Task: estimate the r²SCAN with semicore states result for a Ga atom (bonded to 4 O at 1.80 to 1.89 Å) (the 2nd highest in coupling of 3 such) in amorphous Ga-Zn oxide (Ga:Zn = 5:1) (defect-free, quenched sample 5) (remark: such values missed their lab check; a learned potential made the glass; the sign means little, as η is near 1).
Answer: quadrupole coupling C_Q of ⁷¹Ga -19.3 MHz

Task: estimate the LAK on r²SCAN geometries result for a Zn atom (bonded to 5 O; 2.83 Å from the defect) at interstitial H (charge +1; as a hydroxyl; nearest metals Zn at 2.4 Å, In at 2.5 Å, In at 2.6 Å, In at 2.7 Å and Zn at 2.8 Å) in non-crystalline In-Zn oxide of metal composition In:Zn = 2:1 (remark: such values missed their lab check; a learned potential made the glass).
Answer: quadrupole coupling C_Q of ⁶⁷Zn -11.9 MHz

Q: What does HSE06 on r²SCAN geometries give for an O atom (bonded to 2 In and 2 Ga; 3.00 Å from the defect) at interstitial H (charge -1; as H on metal; nearest metals In at 1.7 Å, In at 3.0 Å, Ga at 3.1 Å, Ga at 3.3 Å and Ga at 3.6 Å) in amorphous InGaZnO_x (In/Ga/Zn molar ratio 2/3/1) (remark: such values missed their lab check; a learned potential made the glass; usually not the lowest form at this charge)?
A: The quadrupole coupling C_Q of ¹⁷O is -3.33 MHz.

Task: estimate the rev-vdW-DF2 result for the band of the symmetric Si-Cl stretch of Cl bonded to Si (mixed with the Si-Si stretch of SiH bonded to two Cl and Si; one mode per cell) at the reacting site after the step SiHCl3(g) → SiHCl2* + Cl* (at two neighbouring top atoms (bare Si and bare Si)) on Si(111) slab with H atoms on the remaining surface sites (1.2 nm² surface cell) (remark: the product may have lower forms).
Answer: harmonic wavenumber 520 cm-1

Task: estimate the HSE06 on r²SCAN geometries result for a Zn atom (bonded to 4 O; 2.33 Å from the defect) at an O vacancy with one H 3.6 Å away (charge -1; as H on metal; the missing O was bonded to 2 In and 2 Zn; the metals nearest to the vacant site are In at 1.8 Å, In at 2.1 Å, Zn at 2.3 Å, Zn at 2.4 Å and In at 3.5 Å) in amorphous InGaZnO_x (In/Ga/Zn molar ratio 1/1/4) (remark: such values missed their lab check; a learned potential made the glass; it may ionize in a larger cell; metals trap two of the electrons, and in HSE06 such forms are almost never as stable as charge +1).
Answer: quadrupole coupling C_Q of ⁶⁷Zn 49.8 MHz

Q: What does ωB97M-V/SMD//B3LYP-D4 with no outer waters give for the aqueous conversion of [Si(C9H6NO)(OH)4]⁻ (trigonal bipyramidal, singlet, ligand bound by 1 phenolic O) to [SiO(C9H6NO)(OH)2]⁻ (tetrahedral, singlet, ligand bound by 1 phenolic O) (balanced by liquid water; ligand, in any protonation state: 8-hydroxyquinolinate) (remark: not checked against measurements)?
A: The standard Gibbs energy change at 25 °C is -1.3 kJ/mol.

Task: estimate the r²SCAN + transition-state theory with a kT/h prefactor result for a normal Si-O bond near the interface of HfO$_2$/SiO$_2$ on Si$_{0.75}$Ge$_{0.25}$(001) strained to the lattice constant of Si (1.7 Å into the amorphous SiO2 from interface 1, the upper (001) face of Si0.75Ge0.25 against SiO2, total charge 0, reaction: among the atoms of Si-O + H2, a step that breaks Hf-H and H-H and forms O-H and Si-H) (remark: one path at one site in one model; a more direct path may be much lower; not checked against measurements).
Answer: log10 of the zero-point-corrected forward rate per second (at 125 °C) -25.1, log10 of the zero-point-corrected forward rate per second (at 400 °C) -9.4, log10 of the zero-point-corrected reverse rate per second (at 125 °C) 2.6 and log10 of the zero-point-corrected reverse rate per second (at 400 °C) 7.0

Task: estimate the ωB97M-V/C-PCM//B3LYP-D4 result for the aqueous oxidation of the Si-H bond of SiH(NH2)2-H (a cluster model of hydrogen-rich nitride or polysilazane) by peracetic acid (3 more waters included explicitly, 1 mol dm⁻³ etchant, oxidation proceeds stepwise) (remark: this method missed its lab check; probably overstates the barrier, as another protonated group would leave first).
Answer: Gibbs energy barrier at 25 °C (largest rise from the reactants or any minimum reached first) 57.4 kJ/mol and log10 of the Eyring rate per bond in s⁻¹ (25 °C, 1 mol/L of etchant) 2.7